| compound | space group | case | functional | remark | result |
|---|---|---|---|---|---|
| beta-lithium orthotantalate | - | conduction electrons | r2SCAN + SOC | - | highest power factor over relaxation time (300 K) 9.8 ×10¹⁰ W/(m K² s); highest power factor over relaxation time (600 K) 16 ×10¹⁰ W/(m K² s); highest power factor over relaxation time (900 K) 18 ×10¹⁰ W/(m K² s) |
| rhombohedral Na3O3SV | R3c, No. 161 | hole carriers | HSE06 + SOC | The holes are so heavy that they may hop rather than move in bands, which the calculation assumes | highest power factor over relaxation time (300 K) 16 ×10¹⁰ W/(m K² s); highest power factor over relaxation time (600 K) 15 ×10¹⁰ W/(m K² s); highest power factor over relaxation time (900 K) 13 ×10¹⁰ W/(m K² s) |
| MgNb2O6 | C2/m | electrons | r2SCAN + SOC | - | highest power factor over relaxation time (300 K) 36 ×10¹⁰ W/(m K² s); highest power factor over relaxation time (600 K) 54 ×10¹⁰ W/(m K² s); highest power factor over relaxation time (900 K) 57 ×10¹⁰ W/(m K² s) |
| monoclinic FO3TiY | C2/m, No. 12 | hole carriers | r2SCAN + SOC | - | highest power factor over relaxation time (300 K) 20 ×10¹⁰ W/(m K² s); highest power factor over relaxation time (600 K) 24 ×10¹⁰ W/(m K² s); highest power factor over relaxation time (900 K) 23 ×10¹⁰ W/(m K² s) |
| orthorhombic GeNa2Zn | Cmcm, No. 63 | conduction electrons | HSE06 + SOC | - | highest power factor over relaxation time (300 K) 8.1 ×10¹⁰ W/(m K² s); highest power factor over relaxation time (600 K) 27 ×10¹⁰ W/(m K² s); highest power factor over relaxation time (900 K) 46 ×10¹⁰ W/(m K² s) |
| cubic Co2Se4Zn | Fd-3m, No. 227 | hole carriers | HSE06 + SOC | - | highest power factor over relaxation time (300 K) 7.0 ×10¹⁰ W/(m K² s); highest power factor over relaxation time (600 K) 18 ×10¹⁰ W/(m K² s); highest power factor over relaxation time (900 K) 31 ×10¹⁰ W/(m K² s) |
| tetragonal ordered Ba0.5Sr0.5MgF4 | I-4, No. 82 | hole carriers | HSE06 + SOC | The holes are so heavy that they may hop rather than move in bands, which the calculation assumes | highest power factor over relaxation time (300 K) 9.2 ×10¹⁰ W/(m K² s); highest power factor over relaxation time (600 K) 9.8 ×10¹⁰ W/(m K² s); highest power factor over relaxation time (900 K) 9.3 ×10¹⁰ W/(m K² s) |
| Be2PN3 | Cmc21 | holes | r2SCAN + SOC | - | highest power factor over relaxation time (with a coefficient of at least 100 microvolt per K, 300 K) 8.2 ×10¹⁰ W/(m K² s) |
| tetragonal BaGe2Mg2 | I4/mmm, No. 139 | hole carriers | r2SCAN + SOC | The undoped crystal's own electrons and holes change the coefficient by 10 μV/K or more up to 10²⁰ per cm³ at 300 K, up to 10²¹ at 600 K and up to 10²¹ at 900 K, and the second set's often at heavier doping and lower temperature too. Those values, of which some even have their sign reversed, hang on the overlap, and on giving electrons and holes the same relaxation time. r2SCAN can close a real gap. HSE06 gives these bands no gap | highest power factor over relaxation time (300 K) 0.97 ×10¹⁰ W/(m K² s); highest power factor over relaxation time (600 K) 3.9 ×10¹⁰ W/(m K² s); highest power factor over relaxation time (900 K) 4.5 ×10¹⁰ W/(m K² s) |
| Ca3(BO3)As | P63/mmc | holes | r2SCAN + SOC | - | highest power factor over relaxation time (300 K) 26 ×10¹⁰ W/(m K² s); highest power factor over relaxation time (600 K) 44 ×10¹⁰ W/(m K² s); highest power factor over relaxation time (900 K) 54 ×10¹⁰ W/(m K² s) |
| tetragonal Ba3F12Sc2 | P4/mbm, No. 127 | conduction electrons | HSE06 + SOC | The electrons are so heavy that they may hop rather than move in bands, which the calculation assumes | highest power factor over relaxation time (300 K) 3.9 ×10¹⁰ W/(m K² s); highest power factor over relaxation time (600 K) 4.7 ×10¹⁰ W/(m K² s); highest power factor over relaxation time (900 K) 4.4 ×10¹⁰ W/(m K² s) |
| tetragonal Cl4SrZn | I41/a, No. 88 | conduction electrons | HSE06 + SOC | - | highest power factor over relaxation time (300 K) 11 ×10¹⁰ W/(m K² s); highest power factor over relaxation time (600 K) 28 ×10¹⁰ W/(m K² s); highest power factor over relaxation time (900 K) 38 ×10¹⁰ W/(m K² s) |
| rhombohedral S2TlTm | R-3m, No. 166 | hole carriers | r2SCAN + SOC | - | highest power factor over relaxation time (300 K) 3.1 ×10¹⁰ W/(m K² s); highest power factor over relaxation time (600 K) 8.3 ×10¹⁰ W/(m K² s); highest power factor over relaxation time (900 K) 15 ×10¹⁰ W/(m K² s) |
| cubic tin diselenide | Fd-3m, No. 227 | conduction electrons | HSE06 + SOC | - | highest power factor over relaxation time (300 K) 7.9 ×10¹⁰ W/(m K² s); highest power factor over relaxation time (600 K) 22 ×10¹⁰ W/(m K² s); highest power factor over relaxation time (900 K) 39 ×10¹⁰ W/(m K² s) |
| tetragonal lithium hexafluorostannate | P42/mnm, No. 136 | hole carriers | r2SCAN + SOC | - | highest power factor over relaxation time (300 K) 6.1 ×10¹⁰ W/(m K² s); highest power factor over relaxation time (600 K) 13 ×10¹⁰ W/(m K² s); highest power factor over relaxation time (900 K) 16 ×10¹⁰ W/(m K² s) |
| Cu2CdSiSe4 | I-42m | electrons | r2SCAN + SOC | The undoped crystal's own electrons and holes change the coefficient by 10 μV/K or more up to 10¹⁸ per cm³ at 900 K, and the second set's often at heavier doping and lower temperature too. Those values hang on the gap, and on giving electrons and holes the same relaxation time. r2SCAN usually makes a gap too narrow. HSE06 gives these bands a gap of 1.45 eV | highest power factor over relaxation time (300 K) 1.3 ×10¹⁰ W/(m K² s); highest power factor over relaxation time (600 K) 3.5 ×10¹⁰ W/(m K² s); highest power factor over relaxation time (900 K) 9.9 ×10¹⁰ W/(m K² s) |